Simulation summary

Task: estimate the LDA result for MgAu2Al intermetallic [#123].
Answer: lowest optical phonon at the zone centre (negative if imaginary) 42.50 cm⁻¹

Task: estimate the PBEsol result for AgHg2InSe4 [Cm].
Answer: bulk modulus 46 GPa